- loss of OH from Hf(OH)3 to give Hf(OH)2 in the gas phase: PBE0-D3(BJ)//ωB97X-D3(BJ) (remark: not checked against measurements) BDE(0 K) 5.48 eV
- gas-phase dissociation WCl5(SMe) → WCl4(SMe) + Cl: r²SCAN-D4//ωB97X-D3(BJ) (remark: not checked against measurements) BDE(0 K) 2.12 eV
- gas-phase dissociation Co(EtCp)2 → Co(EtCp) + EtCp: PBE0-D3(BJ)//ωB97X-D3(BJ) (remark: not checked against measurements) BDE(0 K) 3.61 eV
- the gas-phase dissociation SiH2(OMe)2 → SiH(OMe)2 + H: ωB97M-V//ωB97X-D3(BJ) (remark: not checked against measurements) BDE(0 K) 4.06 eV
- C2H5I → CH2ICH2 + H (gas phase), parent molecule: iodoethane: CCSD(T)//ωB97X-D3(BJ) (remark: not checked against measurements) BDE(0 K) 4.08 eV
- gas-phase dissociation ZrF4(PMe3) → ZrF3(PMe3) + F: r²SCAN-D4//ωB97X-D3(BJ) (remark: not checked against measurements) BDE(0 K) 6.63 eV
- the gas-phase dissociation GeFBr2 → GeFBr + Br: PBE0-D3(BJ)//ωB97X-D3(BJ) (remark: not checked against measurements) BDE(0 K) 1.46 eV
- InF3 → InF2 + F (gas phase): CCSD(T)//ωB97X-D3(BJ) (remark: not checked against measurements) BDE(0 K) 4.43 eV
- gas-phase dissociation ZnH(iPr) → Zn(iPr) + H: CCSD(T)//ωB97X-D3(BJ) (remark: not checked against measurements) BDE(0 K) 3.27 eV
- gas-phase dissociation RhCp(CO)(CNMe) → RhCp(CO) + CNMe, CNMe: methyl isocyanide: B2GP-PLYP-D3(BJ)//ωB97X-D3(BJ) (remark: not checked against measurements; a ground state's spin is unsure) BDE(0 K) 2.58 eV
- gas-phase dissociation Hdmpd → (CH3)2CCHC(CH2)2 + H, parent molecule: 2,4-dimethyl-1,3-pentadiene: ωB97M-V//ωB97X-D3(BJ) (remark: not checked against measurements) BDE(0 K) 3.76 eV
- gas-phase dissociation GaCl2(NHtBu) → GaCl(NHtBu) + Cl: B2GP-PLYP-D3(BJ)//ωB97X-D3(BJ) (remark: not checked against measurements) BDE(0 K) 4.31 eV
- loss of C2H4 from Ru(C2H4)(CO)3 to give Ru(CO)3 in the gas phase: ωB97M-V//ωB97X-D3(BJ) (remark: not checked against measurements) BDE(0 K) 1.44 eV
- SnFI → SnI + F (gas phase): ωB97M-V//ωB97X-D3(BJ) (remark: not checked against measurements) BDE(0 K) 4.94 eV
- HfCl4(OH2) → HfCl3(OH2) + Cl (gas phase): B2GP-PLYP-D3(BJ)//ωB97X-D3(BJ) (remark: not checked against measurements) BDE(0 K) 5.18 eV
- RhHF2 → RhF2 + H (gas phase): B2GP-PLYP-D3(BJ)//ωB97X-D3(BJ) (remark: not checked against measurements) BDE(0 K) 1.97 eV
- gas-phase dissociation MoO(NMe2)2 → MoO(NMe2) + NMe2: r²SCAN-D4//ωB97X-D3(BJ) (remark: not checked against measurements) BDE(0 K) 3.04 eV
- IrH2Cl → IrH2 + Cl (gas phase): B2GP-PLYP-D3(BJ)//ωB97X-D3(BJ) (remark: not checked against measurements) BDE(0 K) 3.41 eV
- gas-phase dissociation In(vinyl) → In + C2H3: CCSD(T)//ωB97X-D3(BJ) (remark: not checked against measurements) BDE(0 K) 2.58 eV
- gas-phase dissociation GaMe2(OH) → GaMe2 + OH: ωB97M-V//ωB97X-D3(BJ) (remark: not checked against measurements) BDE(0 K) 4.64 eV
- gas-phase dissociation La(OMe) → La + OCH3: CCSD(T)//ωB97X-D3(BJ) (remark: not checked against measurements; spin-contaminated; an atom's spin-orbit lowering may be too small) BDE(0 K) 5.05 eV
- the gas-phase dissociation PhCN → C7H4N (SMILES N#Cc1[c]cccc1) + H, parent molecule: benzonitrile: PBE0-D3(BJ)//ωB97X-D3(BJ) (remark: not checked against measurements) BDE(0 K) 4.71 eV
- gas-phase dissociation RuMeF3 → RuMeF2 + F: r²SCAN-D4//ωB97X-D3(BJ) (remark: not checked against measurements; a ground state's spin is unsure) BDE(0 K) 3.56 eV
- gas-phase dissociation Si(NH2)(NMe2) → Si(NH2) + NMe2: PBE0-D3(BJ)//ωB97X-D3(BJ) (remark: not checked against measurements) BDE(0 K) 3.58 eV